Simulation summary

- Ag8Hg8MnSb7Se16 [P1]: r2SCAN+rVV10 largest local moment 4.06 Bohr magnetons, magnetisation μ0M 0.00 T, energy of the lowest non-ferromagnetic order relative to the ferromagnetic state -5 meV per magnetic atom
- FePd4 [I4/m]: r2SCAN+rVV10 largest local moment 3.55 Bohr magnetons, magnetisation μ0M 0.74 T, absolute spin polarisation at the Fermi level 75 %, energy of the lowest non-ferromagnetic order relative to the ferromagnetic state 15 meV per magnetic atom